Simulation summary

1. Co5Ru in Cm: r²SCAN resistivity–mean free path product along the worst axis 19.3 ×10⁻¹⁶ Ω m², transport spin polarization 38 %
2. AuCu3 in Pmmn, no. 59: r²SCAN real dielectric function ε1(633 nm) -12, imaginary permittivity ε″ at 633 nm 14
3. Au2ScZn4 in P42/mnm, no. 136: r²SCAN Vzz at the Sc nucleus 4.40 ×10²¹ V/m², asymmetry parameter η of the Sc EFG tensor 0.40, modulus of the scandium nuclear quadrupole coupling e²Qq/h 23.4 MHz, highest ν_NQR(Sc) 4.94 MHz, Vzz at the Zn nucleus 4.32 ×10²¹ V/m², asymmetry parameter η of the Zn EFG tensor 0.39
4. Fe4RhIr in C2/m: r²SCAN stiffness matrix element C11 310 GPa, stiffness matrix element C12 167 GPa, stiffness matrix element C13 147 GPa, stiffness matrix element C22 307 GPa, stiffness matrix element C23 163 GPa, stiffness matrix element C33 324 GPa
5. Ti4CoRh in P4/mmm: r²SCAN compression modulus 155 GPa
6. Ba2Ag6AuZn in C2/m: r²SCAN width of the hyperbolic frequency range 0.00 eV, interband ε2 averaged over 800–2500 nm 36
7. CuLuS3Sr in Cmcm, no. 63: r2SCAN shifted to the HSE06 gap n(0) 2.42, ion-clamped dielectric constant 5.87, index of refraction n for 589 nm light 2.55, long-wavelength refractive-index anisotropy 0.074, birefringence value (Δn) at λ = 589 nm 0.085, photon energy hν at the 1 per micron onset of direct absorption 3.02 eV
8. B2O8Sr4 in P-1, no. 2: r²SCAN stiffness matrix element C24 -10.5 GPa, stiffness matrix element C25 6.1 GPa, stiffness matrix element C26 -8.1 GPa, stiffness matrix element C34 -11.0 GPa, stiffness matrix element C35 10.0 GPa, stiffness matrix element C36 -13.0 GPa
9. Pt2Sc3Y in Pmc21, no. 26: r²SCAN n(Y 4d) per atom summed over filled states 2.1, EF-referenced center of mass of the occupied Y 4d partial DOS -2.05 eV, n(Sc 3d) per atom summed over filled states 1.8, EF-referenced center of mass of the occupied Sc 3d partial DOS -1.81 eV, n(Pt 5d) per atom summed over filled states 8.9, EF-referenced center of mass of the occupied Pt 5d partial DOS -3.73 eV
10. Mn2Pt9Ga in P4/mmm: r²SCAN fractional change in magnetic moment per fractional change in volume 0.46, bulk modulus (K) 231 GPa
11. AcRb3Te6Th2 in C2/m, no. 12: r2SCAN+rVV10 D(EF) with spin-orbit interaction 0.58 per eV per atom
12. C13H14CdCl2N2 in P2/c, no. 13: r2SCAN+rVV10 V/N 10.0 Å³/atom